DFT results

Li2Ba2In (C2/c, No. 15) was studied in DFT-r2SCAN (remark: the magnetic order is undecided), where its maximum atomic magnetic moment μ_max equals 0.08 μB, its magnetisation μ0M equals 0.06 T and its spin polarization ratio at the Fermi energy (absolute value) equals 29 %.

Within Boltzmann equation in r2SCAN, BaGa12O19 (P63mc, No. 186) is found to have a wave-like tunneling fraction of the lattice thermal conductivity at room temperature from the Boltzmann transport equation with r2SCAN of 18.82 % and an average phonon linewidth-to-frequency ratio at room temperature from the Boltzmann transport equation with r2SCAN of 2.31 %.

ScNbPd2Sn2 (R3m) was studied in strained cells' stresses (r2SCAN), where its longitudinal modulus used as AMSET input equals 201 GPa.

Within DFT-r2SCAN, Mg3ZnO4 (I4/mmm) is found to have a calculated min. direct gap of 4.52 eV.

SnAs2S6 (R3) was studied in r2SCAN+rVV10, where its modulus of elasticity in shear equals 15 GPa and its Young's modulus equals 37 GPa.

Li2S (Fm-3m, No. 225) was studied in HSE06+D3, where its net spin moment equals 0.0 Bohr magnetons per atom.

Within r2SCAN+U, CsNiAsO4 (R-3, No. 148) is found to have a heat of formation of -1.7 eV atom⁻¹.

Within r2SCAN+rVV10, the (010) surface plane of ZnTiNb2O8 (P2, No. 3) is found to have a surface energy γ of 1.4 J/m2.